According to PBEsol, rhombohedral Al1 O3 Y1 [R-3c, rhombohedral] has a theoretical density of 5.405 g cm⁻³, a mean nearest-neighbor separation of 1.957 Å, an a-axis length of 5.261 Å, a c of 12.61 Å and an average distance d_avg from Y to the 12 nearest atoms of 2.627 Å. As measured, Al1 O3 Y1 (Pnma) has a density of 5.37 g/cm³ (298 K, Ce-activated). At the PBE+D3(BJ) level, trigonal Mo1 S2 Te2 W1 [P3m1, trigonal] shows a theoretical density of 8.152 g cm⁻³, a mean nearest-neighbor separation of 2.519 Å, an a-axis length of 3.318 Å, a c of 12.80 Å and an average distance d_avg from Te to the 3 nearest atoms of 2.716 Å. At the PBE+D3(BJ) level, Tl2AlGaSe2Te2 [R3m] (2 + 2 superlattice) shows a theoretical density of 6.404 g cm⁻³, a mean nearest-neighbor separation of 2.652 Å, an a-axis length of 4.067 Å, a c of 99.78 Å, an average distance d_avg from Ga to the 4 nearest atoms of 2.584 Å and an average distance d_avg from Al to the 4 nearest atoms of 2.562 Å. According to PBE, Ti4P2IBr [P-6m2] (1 + 1 superlattice) has a theoretical density of 5.316 g cm⁻³, a mean nearest-neighbor separation of 2.573 Å, an a-axis length of 3.443 Å, a c of 14.00 Å, an average distance d_avg from Br to the 6 nearest atoms of 2.768 Å and an average distance d_avg from I to the 6 nearest atoms of 2.867 Å. According to PBEsol, orthorhombic ordered Si0.5Ge0.5 [Pmma, orthorhombic] (1/1 SL) has a theoretical density of 3.903 g cm⁻³, a mean nearest-neighbor separation of 2.375 Å, an a-axis length of 6.459 Å, a lattice parameter b of 3.919 Å, a c of 6.771 Å and an average distance d_avg from Ge to the 4 nearest atoms of 2.431 Å. At the PBEsol level, trigonal Ag1 Au1 [P3m1, trigonal] (2/2 SL) shows a theoretical density of 15.06 g cm⁻³, a mean nearest-neighbor separation of 2.858 Å, an a-axis length of 2.863 Å, a c of 9.466 Å, an average distance d_avg from Ag to the 12 nearest atoms of 2.865 Å and an average distance d_avg from Au to the 12 nearest atoms of 2.885 Å. According to PBE, In2AlGaPAs3 [R3m] (2 + 2 superlattice) has a theoretical density of 4.687 g cm⁻³, a mean nearest-neighbor separation of 2.516 Å, an a-axis length of 4.171 Å, a c of 82.13 Å, an average distance d_avg from Ga to the 4 nearest atoms of 2.511 Å and an average distance d_avg from Al to the 4 nearest atoms of 2.502 Å. According to PBEsol, tetragonal Ba1 O6 Sr1 Ti2 [P4/mmm, tetragonal] (2/2 SL) has a theoretical density of 5.652 g cm⁻³, a mean nearest-neighbor separation of 2.122 Å, an a-axis length of 3.941 Å, a c of 15.76 Å, an average distance d_avg from Ba to the 12 nearest atoms of 2.812 Å and an average distance d_avg from Sr to the 12 nearest atoms of 2.762 Å. At the PBEsol level, orthorhombic Al3 P1 Sb2 [Imm2, orthorhombic] shows a theoretical density of 3.797 g cm⁻³, a mean nearest-neighbor separation of 2.473 Å, an a-axis length of 4.189 Å, a lattice parameter b of 12.56 Å, a c of 5.909 Å and an average distance d_avg from Sb to the 4 nearest atoms of 2.648 Å. At the PBEsol level, orthorhombic Bi2 Nb3 P2 Ta1 [Pmm2, orthorhombic] shows a theoretical density of 10.27 g cm⁻³, a mean nearest-neighbor separation of 2.640 Å, an a-axis length of 3.483 Å, a lattice parameter b of 3.514 Å, a c of 12.41 Å and an average distance d_avg from Bi to the 6 nearest atoms of 2.811 Å. According to PBE, orthorhombic Mo1 Re1 W6 [Pmmm, orthorhombic] (2/2 SL) has a theoretical density of 17.79 g cm⁻³, a mean nearest-neighbor separation of 2.598 Å, an a-axis length of 5.058 Å, a lattice parameter b of 5.059 Å, a c of 10.10 Å and an average distance d_avg from Mo to the 14 nearest atoms of 2.937 Å. According to PBEsol, orthorhombic Ca1 La1 Pb1 Sn5 [Pmmm, orthorhombic] (2/2 SL) has a theoretical density of 7.643 g cm⁻³, a mean nearest-neighbor separation of 3.318 Å, an a-axis length of 4.755 Å, a lattice parameter b of 4.763 Å, a c of 18.80 Å and an average distance d_avg from Ca to the 12 nearest atoms of 3.333 Å. According to PBEsol, trigonal Pt1 Se2 Te2 Ti1 [P3m1, trigonal] (1/1 SL) has a theoretical density of 7.878 g cm⁻³, a mean nearest-neighbor separation of 2.603 Å, an a-axis length of 3.767 Å, a c of 11.25 Å, an average distance d_avg from Pt to the 6 nearest atoms of 2.576 Å and an average distance d_avg from Ti to the 6 nearest atoms of 2.679 Å. According to PBE, Li2BrCl [P-3m1] (3 + 3 superlattice) has a theoretical density of 2.824 g cm⁻³, a mean nearest-neighbor separation of 2.660 Å, an a-axis length of 3.776 Å, a c of 18.47 Å, an average distance d_avg from Cl to the 6 nearest atoms of 2.624 Å and an average distance d_avg from Br to the 6 nearest atoms of 2.714 Å. At the PBE level, orthorhombic Co1 Ir1 Si2 [Pmc2_1, orthorhombic] shows a theoretical density of 9.888 g cm⁻³, a mean nearest-neighbor separation of 2.310 Å, an a-axis length of 3.025 Å, a lattice parameter b of 6.214 Å, a c of 5.492 Å and an average distance d_avg from Ir to the 10 nearest atoms of 2.641 Å. According to PBE+D3(BJ), 3R-WSe2 has a theoretical density of 9.514 g cm⁻³, a mean nearest-neighbor separation of 2.536 Å, an a-axis length of 3.285 Å, a c of 19.14 Å and an average distance d_avg from Se to the 3 nearest atoms of 2.536 Å. In the lab, WSe2 (hexagonal, P63/mmc) shows a density of 9 g/cm³. According to LDA, hexagonal C1 Hf1 N1 Ti1 [P-6m2, hexagonal] (2/2 SL) has a theoretical density of 9.925 g cm⁻³, a mean nearest-neighbor separation of 2.167 Å, an a-axis length of 3.061 Å, a c of 10.41 Å, an average distance d_avg from N to the 6 nearest atoms of 2.206 Å and an average distance d_avg from C to the 6 nearest atoms of 2.185 Å. At the PBE level, tetragonal Al3 As4 Ga3 P2 [P-4m2, tetragonal] (1/1 SL) shows a theoretical density of 3.977 g cm⁻³, a mean nearest-neighbor separation of 2.439 Å, an a-axis length of 4.007 Å, a c of 16.95 Å, an average distance d_avg from Al to the 4 nearest atoms of 2.446 Å and an average distance d_avg from Ga to the 4 nearest atoms of 2.457 Å. At the PBEsol level, hexagonal Al1 In1 O3 [P6_3/mmc, hexagonal] shows a theoretical density of 5.757 g cm⁻³, a mean nearest-neighbor separation of 1.943 Å, an a-axis length of 3.258 Å, a c of 11.91 Å and an average distance d_avg from Al to the 5 nearest atoms of 1.885 Å. According to PBE, monoclinic As1 Ba2 Bi1 Cd2 F2 [P2_1/m, monoclinic] (2/2 SL) has a theoretical density of 6.604 g cm⁻³, a mean nearest-neighbor separation of 2.759 Å, an a-axis length of 9.187 Å, a lattice parameter b of 4.578 Å, a c of 9.820 Å and a lattice angle β of the conventional cell of 90.01 °. At the PBEsol level, orthorhombic Co1 Pd1 Si2 [Pmmn, orthorhombic] shows a theoretical density of 7.355 g cm⁻³, a mean nearest-neighbor separation of 2.358 Å, an a-axis length of 3.015 Å, a lattice parameter b of 3.400 Å, a c of 9.759 Å and an average distance d_avg from Co to the 10 nearest atoms of 2.564 Å. At the r²SCAN level, monoclinic I6 K1 Pb2 Tl1 [C2/m, monoclinic] (2/2 SL) shows a theoretical density of 5.534 g cm⁻³, a mean nearest-neighbor separation of 3.288 Å, an a-axis length of 15.32 Å, a lattice parameter b of 4.669 Å, a c of 23.82 Å and a lattice angle β of the conventional cell of 90.09 °. According to r²SCAN, Sn2Pb2Se2TeS [P4/mmm] (3 + 3 superlattice) has a theoretical density of 6.888 g cm⁻³, a mean nearest-neighbor separation of 3.004 Å, an a-axis length of 4.364 Å, a c of 36.82 Å, an average distance d_avg from Te to the 6 nearest atoms of 3.122 Å and an average distance d_avg from S to the 6 nearest atoms of 3.039 Å. According to r²SCAN, tetragonal Al2 La1 O6 Sc1 [P4/mmm, tetragonal] (2/2 SL) has a theoretical density of 5.468 g cm⁻³, a mean nearest-neighbor separation of 1.988 Å, an a-axis length of 3.701 Å, a c of 14.80 Å, an average distance d_avg from La to the 12 nearest atoms of 2.655 Å and an average distance d_avg from Sc to the 12 nearest atoms of 2.580 Å.